DFT results

Crystal	System	Method	Remark	ΔE_f(min) + ΔE_m(long-range) for charge state +1 [eV]
interstitial H in amorphous InGaZnO4 (cooled at 270 K/ps)	168-atom sample no. 2, Fermi level at the conduction band minimum, against ½H2	HISS	a learned potential made the glass; the activation energy is too high, to judge by measurements	0.69